low-density amorphous structure of InGaZnO$_4$ at 5.24 grams per cubic centimetre, O atom (bonded to 3 In and 1 Zn at 2.08 to 2.27 Å), no defects, quench #6; r²SCAN (remark: such values missed their lab check; a learned potential made the glass); nuclear quadrupole coupling constant C_Q of ¹⁷O: -2.20 MHz; asymmetry parameter η of the electric field gradient tensor: 0.64
β-Si$_3$N$_4$(0001), surface coverage 6.0 NH$_2$ nm⁻² and 6.0 NH nm⁻², reaction Hf-N-H* + SiH2Cl2 → Hf-N-SiH2Cl* + HCl (next cycle's ligand exchange; following N-H* + HfCl4 → N-HfCl3* + HCl and then N-HfCl3* + NH3 → N-HfCl2(NH2)* + HCl and then N-HfCl2(NH2)* + NH3 → N-HfCl(NH2)2* + HCl and then N-HfCl(NH2)2* + NH3 → N-Hf(NH2)3* + HCl; the grafted Hf is bonded to one N and two NH2 of the surface), 1.50 nm² surface cell; r2SCAN+rVV10 (remark: this method missed its lab check on barriers; a barrierless path may exist; other bonds change too; the saddle covers only part of the step); activation energy from the adsorbed state: 0.76 eV; transition-state energy relative to the separated reactants: -1.03 eV; energy barrier of the reverse surface reaction, from adsorbed products: 0.15 eV; maximum uphill energy along the full pathway through desorption, from any state to any later one: 1.64 eV
Ca impurity replacing Hf at the 180° DW on (010) in the polar o-phase (Pca2_1) of Hf$_{0.5}$Zr$_{0.5}$O$_2$, Pbca-like wall with tetragonal mode reversed and polar layers in registry, layered cation order along c, q = -2, defect at (0, 0, 0) in the nonpolar parent cell, one defect per 53 Å² of wall; LDA on r2SCAN+rVV10 geometries (remark: not checked against measurements; uncorrected for its images' field, which can attract the wall); E$_b$ to the domain wall (positive if attractive): 0.060 eV; absolute value of the defect energy difference between the two domains: 0.001 eV
product complex of the gas-phase silylation Pt(acac)2 + Si2H6 → Pt(SiH3)(acac) + SiH3OC(CH3)(CHC(CH3)(O)), singlet; acac: acetylacetonate; PW6B95-D3(BJ)//ωB97X-D3(BJ) (remark: not checked against measurements); ΔH_298 with respect to the isolated reactants: -106.7 kJ/mol
zinc-blende GaSb (F-43m), Ge on Sb's site; DD-RSH-CAM (remark: this method missed its lab check); most positive thermodynamically stable charge state: 0.00 e; lowest stable charge state q: -1 e
three-coordinated Si dangling-bond site (all three neighbours Si) near the interface of Al-doped HfO$_2$/SiO$_2$ on a Si(001) substrate, at a depth of 0.7 Å in Si, measured from interface 4 between its lower (001) face and SiO$_2$; HSE (remark: one site in one model; this method failed its lab check); (0/-1) charge transition level above the Si VBM: 0.97 eV; depth of the (0/-1) transition level below the Si conduction band edge: 0.16 eV; E$_t$ − E$_v$ (0/-1), a-HfO$_2$: 4.53 eV; (0/-1) charge transition level below the CBM of amorphous HfO$_2$: 1.02 eV; E$_t$ − E$_v$ (0/-1), a-SiO$_2$: 4.78 eV; (0/-1) charge transition level below the CBM of amorphous SiO$_2$: 2.69 eV
gas-phase dissociation AlEt2Cl⁻ → AlEtCl + C2H5⁻; ωB97M-V//ωB97X-D3(BJ) (remark: not checked against measurements); 0 K dissociation energy: 3.87 eV
m-HfO$_2$ (010) slab in vacuum (P21/c, 4 cation layers), adsorbate-free; r2SCAN+rVV10 (remark: not checked against measurements; it may have no barrier to the lower form; only metastable; the k-mesh can miss a band edge); ionization energy averaged over both surfaces: 7.79 eV; electron affinity averaged over both surfaces: 3.67 eV; calculated VBM–CBM gap (counting any surface states): 4.12 eV
water-induced Si–O bond scission in aqueous Si(OSiH$_3$)$_3$-OSiH$_3$ (a molecular model of SiO$_2$), associative mechanism, in pure water, 3 extra water molecules treated explicitly; ωB97M-V/C-PCM//B3LYP-D4 (remark: this method missed its lab check; the change with temperature is unreliable); per-bond log10 TST rate (rate in s⁻¹) in water alone at T = 80 °C: -3.3; per-bond log10 TST rate (rate in s⁻¹) in water alone at T = 160 °C: -2.3
gas-phase EI fragmentation pathway CHCl$_2$Br + e⁻ → CCl$_2$Br + H⁺ + 2e⁻; B2GP-PLYP-D3(BJ)//ωB97X-D3(BJ) (remark: this method's mean absolute error is over its lab check's limit); thermodynamic energy threshold E$_{thr}$ at 0 K: 17.44 eV
reaction CH* → C* + H* on Al/Sc-terminated Al3Sc(111) precovered with 14.6 N per nm², surface cell area 1.16 nm²; RPBE//rev-vdW-DF2 (remark: the surface itself rearranges; the layer rearranges into a lower form than its reference; the layer has a lower arrangement that the search missed; the barrier may be too high, as the path starts above the reactants' lowest state; counts from the reactant's rearranged layer; may include a further rebuilding of the surface); activation energy from the adsorbed reactant: 2.15 eV
gaseous In(O)Me, name: methyloxoindium; CCSD(T)//ωB97X-D3(BJ) (remark: not checked against measurements); vertical ionization energy: 8.99 eV; adiabatic ionization energy: 8.71 eV; AEA: 0.77 eV
a single Cu adatom at a close-packed step of Rh(100); GGA-PBEsol (remark: the same calculation in r2SCAN+rVV10 missed its lab check on barriers); upper-terrace surface diffusion activation energy, hop mechanism: 0.696 eV; hop barrier for an adatom attached at the step's foot, moving along the step: 0.533 eV; step-descent barrier by hopping, from the upper step edge: 0.945 eV; step-edge (Ehrlich–Schwoebel) barrier for interlayer hopping, descent saddle minus terrace saddle: 0.282 eV; step-edge exchange barrier for downward transport, referenced to the adatom at the upper edge: 1.456 eV; Ehrlich–Schwoebel barrier for exchange (step-descent saddle energy minus terrace saddle energy): 0.793 eV
3-atom bismuth cluster on the (111) surface of silicon, each top Si atom capped by one H, most stable cluster geometry obtained, surface reaction not included; rev-vdW-DF2 (remark: the same calculation in r2SCAN+rVV10 missed its lab check; rests on an intact structure that is metastable against reacting with the surface); energy gain per atom on clustering of isolated adatoms (positive if clustering is favourable): 1.68 eV; detachment energy of one atom to an isolated adatom: 2.23 eV
amorphous In-Zn oxide (In:Zn = 1:1), O atom (bonded to 3 In; 3.43 Å from the defect) at interstitial H (charge -1; as a hydroxyl; nearest metals In at 2.7 Å, In at 2.7 Å, In at 2.9 Å, In at 3.1 Å and Zn at 3.1 Å); r²SCAN (remark: such values missed their lab check; a learned potential made the glass; it may ionize in a larger cell; metals trap two of the electrons, and in HSE06 such forms are almost never as stable as charge +1; includes a lasting rearrangement of the glass); nuclear quadrupole coupling constant C_Q of ¹⁷O: 5.31 MHz; asymmetry parameter η of the electric field gradient tensor: 0.20
dissociation of adsorbed CHCHCHCCH into CHCCHCHC* and H* on Si-terminated NbSi$_2$(10$\bar{1}$2); optB88-vdW//rev-vdW-DF2 (remark: not checked against measurements); ΔE of reaction with adsorbates at infinite separation: 0.15 eV
the reaction SiN(C(CH3)(NCH3))(CH3)* → Me-amd* + Si* on Ir(111), Me-amd: N,N'-dimethylacetamidinate; harmonic transition-state theory on RPBE//rev-vdW-DF2; log10(k$_1$/s⁻¹), forward step, T = 200 °C: 7.3; log10(k$_1$/s⁻¹), forward step, T = 300 °C: 8.2; log10(k$_1$/s⁻¹), forward step, T = 400 °C: 8.9; log10 k$_b$ (s⁻¹ per site, unit coverages) at 300 °C: 7.6
1T-PtS$_2$ monolayer, free-standing, with one top-side S point vacancy and one Ru atom; RPBE on r2SCAN+rVV10 geometries (remark: not checked against measurements; from below, a trap on the path costs more to leave; assumes that the spin changes freely); crossing barrier from the upper face to the lower face, with the landed adatom as initial state: 1.79 eV; penetration barrier from below, relative to the landing site: 1.48 eV
HfCl$_4$ on the pristine SrO-terminated (001) surface of tetragonal SrTiO$_3$, undissociated, 0.83 molecules/nm²; r2SCAN+rVV10 (remark: not checked against measurements; the real surface's reconstruction is left out; a bond of the surface opens); E$_{ad}$ (negative values indicate attraction to the surface): -4.56 eV
adsorbate-free Ru(0001), C atom (in C6H7; bonded to 3 C, and to Ru of the surface) of reacted Pt(MeCp)Me3 (split into C2H6Pt (on Ru), C6H7 (on Ru) and CH3 (on Ru)), coverage 0.99 × 10¹⁴ cm⁻²; RPBE ΔSCF on r2SCAN+rVV10 geometries (remark: not checked against measurements; other products may be lower); core-level C 1s binding-energy shift (relative to C bonded to 3 C and Pt in gaseous Pt(MeCp)Me3, after adding the adsorbate-free surface's work function): -1.38 eV
Cu in place of one Si atom in the top plane of the Ru/Si-terminated CsCl-type RuSi(110) surface; RPBE on rescaled rev-vdW-DF2 geometries (remark: the same calculation in rev-vdW-DF2 missed its lab check on pure metals); substitutional formation energy E$_{form}$ (Cu supplied by solid copper, Si removed to solid silicon): 1.28 eV; solute segregation energy (zero at the corresponding site 4.2 Å deep, negative where this site is more stable): -0.11 eV
the gas-phase ion-pair formation e⁻ + SnI3 → SnI2⁺ (rearranged) + I⁻ + e⁻; CCSD(T)//ωB97X-D3(BJ) (remark: not checked against measurements); thermodynamic energy threshold E$_{thr}$ at 0 K: 6.76 eV
RuAl(110) (clean surface), surface Ru atom (bonded to 6 Al and 4 Ru, and to Al of the adsorbate; level with the adsorbate-free surface's top heavy atom) beside intact adsorbed AlMe2(OiPr), coverage 1.00 × 10¹⁴ cm⁻²; r2SCAN ΔSCF on r2SCAN+rVV10 geometries (remark: its lab check passed, but had no case like this; at best metastable, as a reacted form is lower); Ru 3d5/2 core-level shift with respect to the substrate line: -0.16 eV; Ru 3d5/2 core-level shift excluding final-state screening, relative to the same line of the substrate: -0.09 eV; final-state term of ΔE$_B$(Ru 3d5/2) relative to the substrate peak: -0.07 eV
bare W(110), reaction [C5H14NSi]* + Zr(NMe2)4 → NMe2* + [C5H14NSi]Zr(NMe2)3* (Zr(NMe2)4 = tetrakis(dimethylamido)zirconium) at a full inhibitor layer of (dimethylamino)trimethylsilane (bound by SiMe3(NMe2) → SiC5H14N* + ½ H2; 2.0 per nm²), 1.48 nm² cell, gas at 10 Pa; transition-state theory on rev-vdW-DF2//r2SCAN+rVV10 (remark: not checked against measurements; the product can fall back, so it assumes a further step that takes 1 s; with estimated vibrations); lg(r$_{net}$ / s⁻¹) per site, competing pathways excluded, T = 150 °C: -26.3; lg(r$_{net}$ / s⁻¹) per site, competing pathways excluded, T = 250 °C: -23.0; lg(r$_{net}$ / s⁻¹) per site, competing pathways excluded, T = 350 °C: -22.3
reaction SiH2SiH2* → 2 SiH2* on Si-terminated C54-TiSi2(111); harmonic transition-state theory on r2SCAN+rVV10//rev-vdW-DF2 (remark: the same calculation in rev-vdW-DF2 missed its lab check on barriers; the saddle has no imaginary mode on a rigid slab); log10(k$_1$/s⁻¹), forward step, T = 200 °C: 9.6; log10(k$_1$/s⁻¹), forward step, T = 300 °C: 10.1; log10(k$_1$/s⁻¹), forward step, T = 400 °C: 10.4; log10 k$_b$ (s⁻¹ per site, unit coverages) at 300 °C: 8.0
4H-silicon carbide, O$_\text{i}$ center, total spin moment of 1 μB in the +1 charge state and 0 μB in the 0 charge state, with a metastable structure in the 0 charge state; r2SCAN + one-dimensional multiphonon theory with HSE06 coupling (remark: the carrier changes its orbital on the way; from an extrapolated curve; such values missed their lab check badly, and real capture can be far faster); direct nonradiative multiphonon hole capture cross section at T = 300 K, initial charge state 0: 1.2e-19 cm²
α-quartz silicon dioxide (P3$_2$21), F$_\text{O}$-P$_\text{Si}$ pair, charge 0, atom: O with 1 P at 1.60 Å and 1 Si at 1.61 Å, 1.5 Å from the defect; PBEsol ΔSCF on r2SCAN geometries (remark: such values missed their lab check); O 1s BE shift vs. pristine crystal: -0.10 eV
SiO2 on Si0.5Ge0.5(001) strained to Si, Si atom (bonded to 4 O at 1.61 to 1.62 Å; 5.9 Å into the amorphous SiO2 from the interface) in a stack; r2SCAN ΔSCF on HSE06 geometries (remark: atoms' shifts narrowly missed their lab check; one small model of the interface; the alloy is an ordered stand-in; the frozen core made Si's shifts 12% too large in test molecules; includes this model's interface dipole); Si 2p CLS vs. mean BE inside Si$_{0.5}$Ge$_{0.5}$: 4.26 eV
CH$_2$CH$_2$OH(ads) → CH$_2$CHOH(ads) + H(ads) on the Mo(110) surface; r2SCAN+rVV10//rev-vdW-DF2 (remark: the same calculation in rev-vdW-DF2 missed its lab check); activation energy from the adsorbed reactant: 0.32 eV
clean Si0.5Ge0.5(001)-2×1, gain peak (mostly the Si-H stretch of SiH bonded to two Ge and Si) in the infrared difference spectrum (after less before, reacting groups only, field normal to the surface, 20 cm-1 line width) of the step SiH2Cl2(g) → SiHCl2* + H* (at the two atoms of one dimer (bare Si and bare Si)), 2.5 nm² cell; r2SCAN+rVV10 (remark: the product may have lower forms); harmonic wavenumber: 2160 cm⁻¹
c-boron arsenide, O$_\text{As}$ center, charge state -1, 2 unpaired electrons, off-center O, free-carrier scattering neglected, defect concentration 1 × 10²⁰ cm⁻³; HSE06 (partly with r2SCAN force constants) + T-matrix and Boltzmann transport (remark: the same calculation in r2SCAN missed its lab check on dopants that give free carriers; leaves out scattering by the defect's spin or reorientation; from a small supercell, whose images affect the defect strongly); average phonon-defect scattering rate at 1.5 THz due to force-constant changes only: 0.82 ns⁻¹; average phonon-defect scattering rate at 2 THz due to force-constant changes only: 3.1 ns⁻¹; average phonon-defect scattering rate at 3 THz due to force-constant changes only: 82 ns⁻¹; average phonon-defect scattering rate at 4 THz due to force-constant changes only: 130 ns⁻¹; average phonon-defect scattering rate at 6 THz due to force-constant changes only: 74 ns⁻¹; average phonon-defect scattering rate at 8 THz due to force-constant changes only: 80 ns⁻¹
perovskite CaTiO3 with 5 Zr for Ti in 8 formula units, one quasi-random cell, stress-free, space group P1, pseudocubic axes a ≤ b ≤ c; LDA (remark: the same calculation in r2SCAN+rVV10 missed its lab check; the cell is polar, so this may be a frozen ferroelectric's response); soft-mode frequency along the a axis: 72 cm⁻¹; frequency of the soft mode polarized along b: 203 cm⁻¹; soft-mode frequency (E ∥ c): 182 cm⁻¹; Δε$_{soft}$/ε$_{ion}$ along a: 0.25; fraction of the b-axis ionic permittivity due to the soft mode: 0.26; proportion of the ionic dielectric response along c arising from the soft phonon: 0.13